Computed values

r²SCAN+U run on MgNiO2 (magnesium nickel oxide) [C2/m, monoclinic] finished: largest atomic magnetic moment = 1.67 μ_B, volume magnetization μ_0M = 0.00 T, lowest energy among non-FM spin configurations, referenced to FM = -63 meV per magnetic atom